First-principles data

compound & symmetry & system & theory & remark & result & lab value \\
\hline
post-perovskite MgGeO3 & Cmcm & Nb substituting for Mg, 1 in 6 & WC & doubtful: it includes the strain energy of another functional's geometry & energy of substitution 4.0 eV & - \\
tetragonal iron disilicide & - & - & MS-B86bl & - & D(E) averaged from about 0.4 eV below to about 0.4 eV above E$_{F}$ 0.375 states/eV per atom & - \\
La$_{3}$PtCu & C2/m & - & HSE06 hybrid DFT & - & D(E) averaged from about 0.2 eV below to about 0.2 eV above E$_{F}$ 0.756 states/eV per atom & - \\
MgSn$_{2}$HgTe$_{4}$ & P2/m & neutral vacancy on the mercury sublattice (V$_{Hg}$), 32-atom cell, from the pure elements & AM05 & doubtful: it includes the strain energy of another functional's geometry & defect formation energy 0.2 eV & - \\
delafossite silver indium oxide & - & indium-site rhenium (Re$_{In}$), 1 in 7 & DFT-LDA & doubtful: the moment doesn't fit the electron count, so bands are partly filled on this k-mesh & computed max. energy gap near E$_{F}$ 0.430 eV; computed occupied-unoccupied gap 0.000 eV & undoped AgInO2 (R-3m): band gap = 2.0 eV \\
BeCu2SnTe4 & I-4 & Bi substituting for Te, 1 in 16 & HSE06 hybrid DFT & - & computed max. energy gap near E$_{F}$ 0.360 eV; computed occupied-unoccupied gap 0.000 eV & - \\
Hg2AsCl2 & C2/m & neutral As interstitial, 40-atom cell, from the pure elements & r2SCAN meta-GGA & - & defect formation energy 1.8 eV & - \\
ZrTa3C4 & I4/mmm & neutral Ta vacancy (site 1 of 2), 40-atom cell, from the pure elements & WC & doubtful: it includes the strain energy of another functional's geometry & defect formation energy 5.4 eV & - \\